First-principles data

Compound; Space group; Functional; E_f [eV per atom]
Fe3CoPd4; C2/m, No. 12; r2SCAN; -0.10